Simulation summary

## Ag2CuIn3 (space group P3m1)
PET-MAD-S 1.6 (machine-learned potential) results
remark: without LO-TO splitting
highest phonon wavenumber at q = 0 (without LO–TO splitting): 190 cm^-1

## CaSnN2 (space group Pmmn)
r²SCAN results
speed of sound (shear waves, polycrystal): 3.189 km/s
θD^el: 426.4 K

## MgCoNi3O8 (space group R-3m)
GGA-PBEsol results
elastic modulus C33: 111.9 GPa
elastic modulus C44: 31.20 GPa
ν (Hill average): 0.273
polycrystalline longitudinal sound velocity: 6.147 km/s
speed of sound (shear waves, polycrystal): 3.433 km/s
θD^el: 528.0 K

## Pt4Ag3Sn (space group I4/mmm), -2.4% (110) biaxial strain
SG4 results
calculated E_gap: 0.0 eV